compound; symmetry; method; remark; average volume per atom [A^3/atom]
BiFSrZn; No. 129; HSE; -; 23.1
Al₅TiZn₂; No. 12; MACE-MPA-0 (machine-learned potential); doubtful; 15.3